| Compound | Symmetry | Functional | Electron effective mass m* [m0] |
|---|---|---|---|
| KNa2MgH5 | Immm | r2SCAN | 0.54 |
| CsInS2 | R-3m | vdW-DF2 | 0.19 |
| Sc2SiGeTe6 | R3 | rev-vdW-DF2 | 0.77 |
| Cs4BeP2 | R-3m | BEEF-vdW | 0.34 |